Calculated properties

[r²SCAN+rVV10] one K atom on free-standing pristine monolayer GaSe, at the transition state for passing through (remark: the spin state depends on the k-mesh): Hirshfeld magnetic moment of K = 0.00 μB, net magnetic moment (spin) = 1 μB
[r²SCAN+rVV10] single potassium adatom on suspended monolayer MoSe2 (1H polytype) without defects, in its adsorbed configuration (remark: the spin state depends on the k-mesh): Hirshfeld magnetic moment of K = 0.00 μB, net magnetic moment (spin) = 1 μB